PdYbZn, (001) surface slab, ca. 8 Å thick | TM | work function: 2.82 eV
Se8TaZr3, free-standing 2D crystal | PBEsol | work function: 5.10 eV
AsBaSb in P3m1, (11-20) facet, thickness t = 7.2 Å | r2SCAN+SOC | work function: 3.12 eV
GeSY in I4/mmm, (100) facet, thickness t = 5.6 Å | HSE06 | work function: 4.13 eV
AgPd4Sn, (100) surface slab, approximately 8 Å thick, indexed in the ordered unit cell, with Ni on the outermost Pd sites | TM (remark: doubtful) | work function: 4.35 eV
AuNb2V in P4/mmm, (110) facet, thickness t = 6.8 Å | MGGAC | work function: 4.48 eV
CoMgO6Y2 in R-3, (11-20) facet, thickness t = 10.8 Å | vdW-DF2 | work function: 6.21 eV
Ag7Cu2 in P-1, (001) facet, thickness t = 12.0 Å | HSE06 | work function: 4.22 eV